DFT results

Compound; Symmetry; Theory; Remark; Result
Lu2NiZnO6; C2/m; PET-OMat-S (machine-learned potential); -; lowest zone-centre optic mode frequency (negative when imaginary) -74.86 cm^-1
ordered ZrRhGa0.5Al0.5; P-6m2; HSE06 hybrid DFT; -; lowest zone-centre optic mode frequency (negative when imaginary) 73.80 cm^-1
ordered Mg0.25Cd0.25Zn0.5Te; P3m1; PET-OMat-S (machine-learned potential); -; lowest zone-centre optic mode frequency (negative when imaginary) 26.36 cm^-1
KNa2AsO4; I-42m; MACE-MPA-0 (machine-learned potential); -; lowest zone-centre optic mode frequency (negative when imaginary) 85.09 cm^-1
HoAs2O4I; P4/mmm; MACE-MPA-0 (machine-learned potential); -; lowest zone-centre optic mode frequency (negative when imaginary) -228.7 cm^-1
La2Pd2O7 (lanthanum palladium oxide); Fd-3m; DFT (PBEsol); -; "lowest zone-centre optic mode frequency (negative when imaginary) 51.53 cm^-1; birefringence Δn (n_e − n_o) 0.000"
ZrCu4Cd; F-43m; PET-OMat-S (machine-learned potential); -; lowest zone-centre optic mode frequency (negative when imaginary) 105.6 cm^-1
Mg-Ti-Ag compound Mg4TiAg5; P4/mmm; PET-OMat-S (machine-learned potential); doubtful: it relaxed to a cell whose proportions differ from the given one's by over 8%; lowest zone-centre optic mode frequency (negative when imaginary) 49.02 cm^-1